First-principles data

Crystal & Symmetry & Case & Theory & Remark & Result & experiment \\
\hline
HfTaSe2Te2 & Pm & atomically thin sheet, 1 ML & PBEsol & - & mean density of states in a window of roughly ±0.2 eV centred on E_F 0.482 states/eV per atom & - \\
CuZn & R-3m & Ga on the Zn site (Ga_Zn), 1 out of 16 & PBEsol & - & mean density of states in a window of roughly ±0.4 eV centred on E_F 0.264 states/eV per atom & - \\
manganese selenide (MnSe) & - & thin (001)-oriented layer, ca. 8 Å thick, outermost manganese exchanged for zinc & PBE & - & magnetization M 0.76 μB/atom & - \\
TiSi2O6 & C2 & Ga on the Ti site (Ga_Ti), 1 out of 4 & PBEsol & - & lattice parameter a 9.345 Å; unit-cell edge length b 4.951 Å; c-axis lattice parameter 5.662 Å; doped-site bond distance d_avg, averaged over the 4 nearest neighbours 1.819 Å; volume change per atom -0.917 % & - \\
B3 aluminum phosphide & - & neutral P monovacancy (V_P), 54-atom supercell & HSE06 & - & computed widest DOS gap near the Fermi level E_F 1.413 eV; computed energy gap between occupied and unoccupied states 0.000 eV; net spin magnetization integrated over the cell 1 Bohr magnetons; largest atomic spin magnetic moment 0.043 Bohr magnetons & undoped AlP (F-43m): band gap 2.45 eV (300 K, indirect) \\
LaYO3 & P-3m1 & F substituting for O (next to 4 Y), 4.17% F & r²SCAN & - & computed widest DOS gap near the Fermi level E_F 4.260 eV; computed energy gap between occupied and unoccupied states 0.000 eV & - \\
Ti2PtAu & P4/mmm & - & WC & doubtful: it includes the strain energy of another functional's geometry & formation enthalpy -0.65 eV per atom & - \\
graphite (carbon) & P63/mmc & substitutional B dopant (B_C) (site 1 of 2), 1 out of 36 & rev-vdW-DF2 & doubtful & substitution energy 1.02 eV & - \\
Si5C & P3m1 & (11-20) surface plane, thickness t = 7.2 Å & PBEsol & doubtful: it includes the strain energy of another functional's geometry & surface energy per unit area 1.10 J/m^2 & - \\
LaRhGe3 & I4mm & (1 0 0) surface plane, thickness t = 8.9 Å & LDA & doubtful: it includes the strain energy of another functional's geometry & surface energy per unit area 1.26 J/m^2 & - \\
WMoSe3Te & P2/m & sheet, 2 layers & PBE+D3(BJ) & - & electron affinity (EA) 4.03 eV & - \\
IrFe2Ni & P4/mmm & - & PBE & - & magnetization M 1.71 μB/atom & - \\